Simulation summary

RPBE on r2SCAN geometries gives Co diffusion via vacancies in Ta [Im-3m, cubic] (replacing tantalum, with a tantalum-site vacancy as its partner) a magnetic moment of Co in the lowest-energy state of 0.0 Bohr magnetons. r2SCAN+rVV10 predicts that the band of the umbrella of SiH3 bonded to Si (2 modes per cell) at the reacting site after the step Si2H6(g) → SiH3* + SiH3* (at the two atoms of one dimer (bare Si and bare Si)) on otherwise hydrogen-saturated 2×1 silicon (001) surface (2.4 nm² supercell) (remark: the product may have lower forms) has an ω_harm (intensity-weighted mean) of 857 cm^-1 and a harmonic freq. (deuterated, H → D) of 638 cm^-1. rev-vdW-DF2 predicts that CH3CHCHC adsorbed on Al-terminated γ-TiAl(110) has a net Bader charge of the adsorbate of -1.86 e, a change in work function due to adsorption of one adsorbate per 1.37 nm² of -0.37 eV and a highest-frequency harmonic mode of the adsorbate of 3022 cm^-1. transition-state theory on rev-vdW-DF2//r2SCAN+rVV10 gives H2 adsorbed on a full inhibitor layer of 1,3-dimethylimidazol-2-ylidene (bound by IMe → C5H7N2* + ½ H2; 2.6 per nm²) on Mo(110) (clean surface) (1.54 nm² surface unit cell) (remark: r2SCAN+rVV10 missed its lab check on layers' densities and losses) a log10(k_des/s⁻¹) for molecular desorption at 150 °C of 12.7, a log10(k_des/s⁻¹) for molecular desorption at 250 °C of 12.8, a log10(k_des/s⁻¹) for molecular desorption at 350 °C of 12.8 and a log10(k_des/s⁻¹) for molecular desorption at 450 °C of 12.7. r2SCAN+rVV10 predicts that the ligand transfer O* + SOCl2 → O-SOCl* + Cl*, which hands Cl to a top Sn atom (originally bonded to 5 O) on clean rutile SnO2(110) surface (surface unit cell of 1.29 nm²) (remark: not checked against measurements; a barrierless path may exist; a lower path may exist; sensitive to the slab's thickness) has an activation energy from the adsorbed state of 0.04 eV, a transition-state energy vs. reactants at infinite separation of -0.99 eV and a reverse barrier of 1.93 eV. DFT (PBEsol) gives diffusion of the C_O-V_O complex in cubic Y2O3 (path: the lowest for long-range travel, charge 0) (remark: not checked against measurements) an activation barrier for hopping of 2.45 eV. HSE06 hybrid DFT gives O-site vacancy in amorphous quaternary In–Ga–Zn–O, In:Ga:Zn = 10:1:1 (mean across sites, E_F at CBM, reservoir ½O2) (remark: a learned potential made the glass; not checked against measurements) a formation energy at charge +2 of 2.17 eV. r2SCAN+rVV10 predicts that the reaction Si-C + H2O → Si-OH + H-C of one molecule with one Si-C bond in H-free a-SiO_xC_y with 9 at.% C (cell composition Si42C10O64) (for cleavage of one typical Si–C bond of length 1.89 Å, Si center bound to 2 O and 2 C, departing C bound to 4 Si, angles at C of 84°, 103° and 112° to the bond) (remark: the glass is a bond-switching model) has a ZPE(pre-reaction complex) − ZPE(free molecule) − ZPE(empty glass) of 0.12 eV, a ZPE correction to the barrier measured from the separated reactants (free gas and empty glass) of 0.01 eV and a zero-point contribution to the energy of reaction (referenced to the isolated molecule and pristine glass) of 0.14 eV.